{"formula": "BaAuSn2Ge", "sg": "I4mm", "xc": "r2SCAN+SOC", "theoretical band gap [eV]": 0.00}